Within DFT (r2SCAN), monoclinic UPtSi [C2/m, no. 12] is found to have a mean atomic volume of 19 Å^3/atom.